{"formula": "Pb2Hg2ZnSe5", "sg": "#119", "xc": "PBEsol", "remark": "doubtful", "effective mass of electrons [m0]": 0.27}
{"formula": "Sb2SO6", "sg": "#68", "case": "lattice parameters set to Sb2SeO6 values", "xc": "r2SCAN", "effective mass of electrons [m0]": 0.70}
{"formula": "MgScAlTe4", "sg": "#82", "xc": "PBEsol", "effective mass of electrons [m0]": 0.50}
{"formula": "Cd3Zn5S6Te2", "sg": "#156", "xc": "r2SCAN+D3(BJ)-ATM", "effective mass of electrons [m0]": 0.16}
{"formula": "Ga2Te2ClBr", "sg": "Cm", "xc": "rVV10", "effective mass of electrons [m0]": 0.32}
{"formula": "Pb2HgTe2Cl2", "sg": "#12", "xc": "GLLB-SC", "effective mass of electrons [m0]": 0.39}
{"formula": "InSnPS6", "sg": "#146", "xc": "r2SCAN", "effective mass of electrons [m0]": 0.20}
{"formula": "K3SeF", "sg": "#221", "xc": "PBEsol", "effective mass of electrons [m0]": 0.29}